{"compound": "monoclinic Ag4Al3", "space_group": "C2/m, No. 12", "method": "DFT-r2SCAN", "heat of formation [eV/atom]": -0.03}
{"compound": "hexagonal TiMo3N4", "space_group": "P6_3/mmc, No. 194", "method": "SevenNet-l3i5 (machine-learned potential)", "incompressibility [GPa]": 319}
{"compound": "Sn2PtS2Se4", "space_group": "P3m1", "system": "neutral Se vacancy (site 3 of 4), 63-atom cell, from the pure elements", "method": "rev-vdW-DF2", "remark": "doubtful: it includes the strain energy of another functional's geometry", "ΔEf [eV]": 2.11}
{"compound": "monoclinic CsI4", "space_group": "P2_1/c, No. 14", "system": "(001) slab, 20.4 Å film", "method": "DFT-HSE06", "computed band gap Eg [eV]": 2.72}
{"compound": "monoclinic YCuW2O8", "space_group": "P2/c, No. 13", "system": "Ni substitutional on Cu (Ni(Cu)), 1 in 4", "method": "DFT-r2SCAN", "a-axis length [Å]": 4.989, "unit-cell edge length b [Å]": 5.876, "c-axis length [Å]": 10.89, "mean distance between the dopant and its 4 nearest neighbours [Å]": 2.083, "volumetric strain based on volume per atom [%]": -0.419}
{"compound": "orthorhombic Ca3RhCu", "space_group": "Pmmn, No. 59", "method": "rev-vdW-DF2", "remark": "doubtful: it includes the strain energy of another functional's geometry", "heat of formation [eV/atom]": -0.24}
{"compound": "orthorhombic ordered Hf0.5Zr0.5Zn2", "space_group": "Immm, No. 71", "system": "(100) slab, 6.4 Å film", "method": "DFT-HSE06", "computed band gap Eg [eV]": 0.00}
{"compound": "chalcopyrite MgSiP2", "space_group": "I-42d, No. 122", "system": "Re substitutional on Mg (Re(Mg)), 25% Re", "method": "DFT-PBEsol", "remark": "doubtful", "total magnetic moment per cell [μ_B]": 0.238, "largest local spin magnetic moment μ_spin [μ_B]": 0.077}